Mn2Fe5NiB4 (Pm) was studied in LDA, where its mean distance between the nickel site and the 15 closest atoms equals 2.430 Å.